DFT results

Bi4Sn3Th8Sr4Sb5 (P63mc, no. 186) by r2SCAN+rVV10 → volume 35.1 A^3/atom
KAlSi (P4/nmm) by r2SCAN+rVV10 → volume 24.4 A^3/atom